Computed values

An O atom (neighbours Zn at 1.98 Å (which has 4 O), In at 2.06 Å (5 O), In at 2.07 Å (5 O), In at 2.48 Å (6 O); 2.63 Å from the defect) at an O vacancy holding one H (charge +1; as H on metal; the missing O was bonded to 3 In and 1 Ga; nearest metals Ga at 1.9 Å, In at 2.2 Å, In at 2.4 Å, In at 2.6 Å and Zn at 3.3 Å) in low-density non-crystalline InGaZnO4 (mass density 5.53 g/cm³) was studied in LAK ΔSCF on r2SCAN geometries (remark: not checked against measurements; a learned potential made the glass; includes a lasting rearrangement of the glass; without the cell's charged background, about 0.2 eV higher per unit of positive charge), where its O 1s BE shift vs. mean O BE of the defect-free film equals -0.06 eV.